GeSi3Ti2 (C2), (100) surface, 8.4 Å film; GGA-PBE (remark: doubtful: it includes the strain energy of another functional's geometry); γ_surf: 1.70 J/m²
iron antimonide FeSb2 (Pnnm), (010) surface, 6.4 Å film; GGA-PBEsol (remark: doubtful); γ_surf: 1.22 J/m²
intermetallic IrCuAl4 (I422), (100) surface, 6.0 Å film; PET-MAD-S 1.6 (machine-learned potential); γ_surf: 1.77 J/m²
CrB-type SiYb, (001) surface, 11.5 Å film; GGA-PBEsol; γ_surf: 1.02 J/m²
Li3PS4 (I-42m), (100) surface, 5.5 Å film; PW91 (remark: doubtful: it includes the strain energy of another functional's geometry); γ_surf: 0.43 J/m²
trigonal Te, (0001) surface, 9.9 Å film; GGA-PBE; γ_surf: 0.35 J/m²
BGaSb2 (R3m), (11-20) surface, 8.0 Å film; GGA-PBE (remark: doubtful: it includes the strain energy of another functional's geometry); γ_surf: 0.36 J/m²
hexagonal Si2W (P6_422), (0001) surface, 8.9 Å film; SevenNet-0 (machine-learned potential); γ_surf: 1.08 J/m²
intermetallic RuCo (R-3m), (11-20) surface, 5.2 Å film; SevenNet-0 (machine-learned potential) (remark: not the ground state); γ_surf: 2.74 J/m²
hcp Zn (P6_3/mmc), (0001) surface, 21.6 Å film; GGA-PBEsol (remark: doubtful); γ_surf: 0.53 J/m²; vs experiment: surface energy = 0.575 J/m² (hcp, single crystal, (0001) face, cleavage)
O2Ti-II, (100) surface, 9.2 Å film; GGA-PBE; γ_surf: 1.09 J/m²; vs experiment: O2Ti (rutile, P42/mnm): mean surface energy = 2.2 J/m² (surface enthalpy)
In2Al3P2As3 (R3m), (11-20) surface, 8.1 Å film; PBE+D3(BJ) (remark: doubtful: it includes the strain energy of another functional's geometry); γ_surf: 0.85 J/m²
rock-salt TiN (Fm-3m), (001) surface, 10.5 Å film; r²SCAN (remark: doubtful: it includes the strain energy of another functional's geometry); γ_surf: 1.40 J/m²
intermetallic NiCuAl (Cm), (010) surface, 6.8 Å film; PET-OMat-S (machine-learned potential); γ_surf: 1.78 J/m²
B2 CoGa, (110) surface, 12.2 Å film; LDA (VWN) (remark: doubtful: it includes the strain energy of another functional's geometry); γ_surf: 1.92 J/m²
Cu (Fm-3m), (110) surface, 5.0 Å film; GGA-PBEsol; γ_surf: 1.95 J/m²; vs experiment: Cu (Fm-3m): mean surface energy = 1.72 J/m² (at melting point)
MnAu2 (I4/mmm), (110) surface, 11.8 Å film; GGA-PBE (remark: doubtful: it includes the strain energy of another functional's geometry); γ_surf: 1.25 J/m²
LaSbTe (P4/nmm), (100) surface, 8.7 Å film; GGA-PBE (remark: doubtful: it includes the strain energy of another functional's geometry); γ_surf: 0.64 J/m²
scandium aluminum nitride ScAlN2 (P3m1), (11-20) surface, 10.0 Å film; WC (remark: doubtful: it includes the strain energy of another functional's geometry); γ_surf: 1.50 J/m²
wurtzite InP (P6_3mc), (11-20) surface, 8.4 Å film; GGA-PBE; γ_surf: 0.50 J/m²; vs experiment: InP (F-43m): surface energy = 0.86 J/m² ((110) face, fracture surface energy)
intermetallic Cr2In (I4/mmm), (110) surface, 4.3 Å film; r²SCAN; γ_surf: 1.37 J/m²
intermetallic Co2Cu3 (Immm), (001) surface, 12.6 Å film; EAM (force field); γ_surf: 2.32 J/m²
wurtzite CdS (P6_3mc), (10-10) surface, 3.6 Å film; PET-MAD-S 1.6 (machine-learned potential); γ_surf: 0.35 J/m²
AuAgAl (R3m), (11-20) surface, 5.9 Å film; r²SCAN+rVV10 (remark: doubtful: it includes the strain energy of another functional's geometry); γ_surf: 1.22 J/m²
Al2CO (P-6m2), (11-20) surface, 10.4 Å film; GGA-PBE; γ_surf: 1.17 J/m²
intermetallic TiCu2Al (P4mm), (110) surface, 4.1 Å film; r²SCAN; γ_surf: 1.62 J/m²
CSi (Pmma), (100) surface, 4.5 Å film; non-SCC DFTB (tight binding); γ_surf: 1.63 J/m²; vs experiment: CSi (hexagonal, P63mc): mean surface energy = 3 J/m²
SnSi4C3Ge2 (R3m), (11-20) surface, 7.0 Å film; GGA-PBE; γ_surf: 0.78 J/m²
intermetallic MgYRu (Cmcm), (010) surface, 13.6 Å film; GGA-PBEsol; γ_surf: 1.51 J/m²
PPdTe (Cm), (010) surface, 3.6 Å film; GGA-PBEsol (remark: doubtful: it includes the strain energy of another functional's geometry); γ_surf: 0.55 J/m²
magnesium copper silicide Mg2Cu3Si (P6_3/mmc), (10-10) surface, 12.9 Å film; GGA-PBEsol; γ_surf: 1.39 J/m²
sodium lutetium sulfide NaLuS2 (R-3m), (11-20) surface, 7.6 Å film; PBE+D3 (remark: doubtful: it includes the strain energy of another functional's geometry); γ_surf: 1.14 J/m²